First-principles data

HSE03 gives Ti4AgZn [P4/mmm] a N(E) within ~0.4 eV of EF of 0.533 states/eV per atom. SG4 predicts that MoRu3Si2 [P4/mmm, No. 123] has a mean atomic volume of 12.9 Å3/atom. rVV10 predicts that ordered Al0.5In0.5SiS3 [Cm, No. 8] has an effective mass of electrons of 0.49 m_0. r2SCAN gives InAl3Sb4 [I-42m] a lowest zone-center optical phonon frequency (negative if imaginary) of 60.15 cm-1, a mean high-frequency relative permittivity of 11.10 and a direction-averaged n(0) of 3.332. PET-OMat-S (machine-learned potential) gives Al3P2N [I-4m2] a G_Hill of 60.08 GPa, an E_Hill of 151.5 GPa, a single-crystal elastic constant C11 of 205.6 GPa, a single-crystal elastic constant C12 of 47.10 GPa, a single-crystal elastic constant C13 of 76.81 GPa and a single-crystal elastic constant C33 of 141.8 GPa. r2SCAN predicts that eta-Ti3N2 has a lowest zone-center optical phonon frequency (negative if imaginary) of 154.4 cm-1. SevenNet-l3i5 (machine-learned potential) predicts that MgTaNi2 [P4/mmm, No. 123] has a lowest zone-center optical phonon frequency (negative if imaginary) of 128.7 cm-1. r2SCAN+D3(BJ) gives TlNbO4 [P2/c, No. 13] a theoretical band gap of 2.66 eV. PET-OMAD-S (machine-learned potential) predicts that Mg6In2N [Fm-3m, No. 225] has a lowest zone-center optical phonon frequency (negative if imaginary) of 85.61 cm-1. PET-OMat-S (machine-learned potential) gives TiCo4Al3 [I4/mmm, No. 139] a mean atomic volume of 12.0 Å3/atom. PBEsol predicts that ordered Mg0.4Zn0.2Cd0.4S [Imm2, No. 44] has a formation energy per atom of -0.99 eV atom⁻¹. LDA gives TiW2Al2 [P4/mbm] a formation energy per atom of -0.04 eV atom⁻¹. r2SCAN gives Ca2SF2 [P-3m1, No. 164] a theoretical density of 2.875 g/cc, an average nearest-neighbour interatomic distance of 2.444 Å, a length of lattice vector a of 3.921 Å, a lattice parameter c of 6.514 Å and a mean bond length between the Ca site and its 4 nearest neighbours of 2.389 Å. HSE06 predicts that Rb2Pd3Se4 [Fmmm] has a theoretical density of 5.288 g/cc, an average nearest-neighbour interatomic distance of 2.736 Å, a length of lattice vector a of 6.513 Å, a lattice parameter b of 11.04 Å, a lattice parameter c of 14.07 Å and a mean bond length between the Rb site and its 17 nearest neighbours of 3.890 Å. r2SCAN+D3(BJ) gives Cs2NaAlCl6 [Fm-3m, No. 225] a low-frequency dielectric constant of 6.3. r2SCAN predicts that CuGaGe2O6 [R3, No. 146] (cell parameters taken from CuGaSn2O6) (remark: without LO-TO splitting) has a highest-frequency Γ mode without LO–TO splitting of 587 cm-1. PBEsol predicts that changchengite (IrBiS) has a maximum zone-centre vibrational frequency of the computational cell of 329.8 cm-1. PBEsol gives ScTi2InC [P4/mmm, No. 123] a bulk elastic modulus of 138 GPa. LDA gives Zn5S4Te [I-4m2] a harmonic mean of the directional hole effective masses of 0.443 m_0, a G_Hill of 33.91 GPa, an E_Hill of 88.89 GPa, a single-crystal elastic constant C11 of 136.1 GPa and a single-crystal elastic constant C12 of 37.40 GPa. LAK predicts that MgLaCuGa2 [I-4m2, No. 119] has a N(E) within ~0.2 eV of EF of 0.417 states/eV per atom. r2SCAN gives AlB3As4 [R3m, No. 160] (at p = 10 GPa) a lowest zone-center optical phonon frequency (negative if imaginary) of 68.34 cm-1. PBEsol gives Rb2ScCl5 [P4/mmm] (remark: without LO-TO splitting) a highest-frequency Γ mode without LO–TO splitting of 318 cm-1. PET-MAD-S 1.6 (machine-learned potential) gives V3PtGeSi3 [P4mm] a formation energy per atom of -0.20 eV atom⁻¹. PET-OMAD-S (machine-learned potential) gives CsScSe2 [C2/c, No. 15] a lowest zone-center optical phonon frequency (negative if imaginary) of 10.70 cm-1.